Computed values

a-SiO₂ (4.1 OH/nm²), reaction O-[C5H13O2Si]* + Ru(EtCp)(dmpd) → O-Ru(EtCp)* + [C5H13O2Si]dmpd (Ru(EtCp)(dmpd) = (2,4-dimethylpentadienyl)(ethylcyclopentadienyl)ruthenium) at a full inhibitor layer of trimethoxy(propyl)silane (bound by Si(nPr)(OMe)3 + H* → SiC5H13O2* + CH4O; 2.8 per nm²), 1.45 nm² surface unit cell, gas-phase pressure of 10 Pa; transition-state theory on ωB97M-V//r2SCAN+rVV10 (remark: not checked against measurements; a structure isn't fully relaxed; from a constrained structure, not a true saddle; one patch of a glass that a learned potential made; the final products' energy is unknown; the slab has a lower form; with estimated vibrations); lg(r_net / s⁻¹) per site, competing pathways excluded, T = 150 °C: -59.4; lg(r_net / s⁻¹) per site, competing pathways excluded, T = 250 °C: -48.3; lg(r_net / s⁻¹) per site, competing pathways excluded, T = 350 °C: -40.8
clean tungsten (110) surface, reaction MoCp2H2 → C10H11Mo* + H* (by C-H scission; MoCp2H2 = bis(cyclopentadienyl)dihydridomolybdenum) at a full inhibitor layer of acetylacetone (enol) (bound by Hacac → C5H7O2* + ½ H2; 2.7 per nm²), 1.48 nm² surface unit cell, gas-phase pressure of 10 Pa; transition-state theory on optB88-vdW//r2SCAN+rVV10 (remark: not checked against measurements; assumes that the H is carried off; the inhibitors move aside, over an unknown barrier; with estimated vibrations); lg(r_net / s⁻¹) per site, competing pathways excluded, T = 150 °C: -25.7; lg(r_net / s⁻¹) per site, competing pathways excluded, T = 250 °C: -21.0; lg(r_net / s⁻¹) per site, competing pathways excluded, T = 350 °C: -17.8
amorphous Si₃N₄ with surface densities of 4.3 NH₂ and 4.3 NH per nm², reaction N-H* + SiMe2(nOct)(NMe2) → N-SiMe2(nOct)* + HNMe2 (SiMe2(nOct)(NMe2) = (dimethylamino)dimethyl(octyl)silane), 2.33 nm² surface unit cell, gas-phase pressure of 10 Pa; transition-state theory on ωB97M-V//r2SCAN+rVV10 (remark: r2SCAN+rVV10 missed its lab check on sticking probabilities; its edge-sharing tetrahedra may be unusually reactive; one patch of a glass that a learned potential made; the slab has a lower form); lg(r_net / s⁻¹) per site, competing pathways excluded, T = 150 °C: -9.9; lg(r_net / s⁻¹) per site, competing pathways excluded, T = 250 °C: -9.0; lg(r_net / s⁻¹) per site, competing pathways excluded, T = 350 °C: -8.4; lg(r_net / s⁻¹) per site, competing pathways excluded, T = 450 °C: -7.9
a-Al₂O₃ (7.2 OH/nm²), reaction [C4H12NSi]* + Mo(C6H6)2 → [C4H12NSi]Mo(C6H6)* + C6H6 at a full inhibitor layer of bis(dimethylamino)dimethylsilane (bound by SiMe2(NMe2)2 + H* → SiC4H12N* + C2H7N; 1.8 per nm²), less one molecule per cell,, 1.11 nm² surface unit cell, gas-phase pressure of 10 Pa; transition-state theory on optB88-vdW//r2SCAN+rVV10 (remark: not checked against measurements; a structure isn't fully relaxed; an unconfirmed saddle; one patch of a glass that a learned potential made; the slab has a lower form; with estimated vibrations); lg(r_net / s⁻¹) per site, competing pathways excluded, T = 150 °C: -20.9; lg(r_net / s⁻¹) per site, competing pathways excluded, T = 250 °C: -15.8; lg(r_net / s⁻¹) per site, competing pathways excluded, T = 350 °C: -13.1
a-HfO₂ (6.7 OH/nm²), reaction O-H* + HfCp2Cl2 → O-Hf(C5H5)Cl2* + CpH (HfCp2Cl2 = dichlorobis(cyclopentadienyl)hafnium) at a full inhibitor layer of acetylacetone (enol) (bound by Hacac + OH* → C5H7O2* + H2O; 3.3 per nm²), less one molecule per cell,, 1.19 nm² surface unit cell, gas-phase pressure of 10 Pa; transition-state theory on optB88-vdW//r2SCAN+rVV10 (remark: not checked against measurements; from a constrained structure, not a true saddle; one patch of a glass that a learned potential made; with estimated vibrations); lg(r_net / s⁻¹) per site, competing pathways excluded, T = 150 °C: -22.6; lg(r_net / s⁻¹) per site, competing pathways excluded, T = 250 °C: -18.7; lg(r_net / s⁻¹) per site, competing pathways excluded, T = 350 °C: -16.0
clean ruthenium (0001) surface, reaction RuO4 → RuO3* + O* at a full inhibitor layer of butyl(dimethylamino)dimethylsilane (bound by SiMe2(nBu)(NMe2) → SiC8H20N* + ½ H2; 1.9 per nm²), less one molecule per cell,, 1.57 nm² surface unit cell, gas-phase pressure of 10 Pa; transition-state theory on rev-vdW-DF2//r2SCAN+rVV10 (remark: not checked against measurements; an unconfirmed saddle; its electronic state is in doubt; with estimated vibrations); lg(r_net / s⁻¹) per site, competing pathways excluded, T = 150 °C: 4.3; lg(r_net / s⁻¹) per site, competing pathways excluded, T = 250 °C: 4.3; lg(r_net / s⁻¹) per site, competing pathways excluded, T = 350 °C: 4.2